Computed values

crystal; symmetry; case; method; remark; result
4H-SiC; P6_3mc; Au_C center, 4H polytype, C(h) site, q = +1, no phonon-carrier scattering, defect concentration 1×10²⁰ cm⁻³; HSE06 (partly with r2SCAN force constants) + T-matrix and Boltzmann transport; "the same calculation in r2SCAN missed its lab check on dopants that give free carriers; the defect's scattering is probably a little low; from a small supercell, whose images affect the defect strongly"; "lattice thermal conductivity perpendicular to the c axis at 300 K 86.3 W/m-K; κL ∥ c at 300 K 81.9 W/m-K"
amorphous SiO2 film surface with an areal OH density of 4.1/nm²; -; "MoF6 adsorbed on a full inhibitor layer of ethanol (bound by EtOH + OH* → C2H5O* + H2O; 3.4 per nm²), cell footprint 1.45 nm²"; r2SCAN+rVV10; "not checked against measurements; one patch of a glass that a learned potential made; the slab has a lower form"; molecular E_ads, negative for exothermic adsorption -0.42 eV
the gas-phase dissociation SiCl3(OMe) → SiCl3 + OCH3; -; -; PBE0-D3(BJ)//ωB97X-D3(BJ); not checked against measurements; BDE at 0 K 4.71 eV
wurtzite AlN with Sc on 25% of the cation sites, with the dopants filling whole columns along c; -; stress-free, Al36Sc12N48 cell, single domain; LDA; -; "C11 327 GPa; C12 157 GPa; C13 134 GPa; C33 243 GPa; C44 103 GPa"